DFT results

DFT-HSE06 predicts that half-Heusler TaCoSn [F-43m] has a min. optical phonon freq. at Γ (imag. as negative) of 186.2 cm⁻¹.

DFT (LDA) gives Mg4HgSTe4 [R3m] a ΔE_f of -0.76 eV per atom.

r²SCAN+D3(BJ)-ATM gives trigonal Sn2SiS3Se3 [P3m1] (remark: doubtful) an orientationally averaged electronic relative permittivity ε_r,∞ of 7.596 and a long-wavelength index of refraction (isotropic average) of 2.756.

DFT-PBEsol predicts that orthorhombic Nb-Ni compound Nb4Ni [Fmmm] (remark: without LO-TO splitting) has an ω_max(Γ) of 248 cm⁻¹.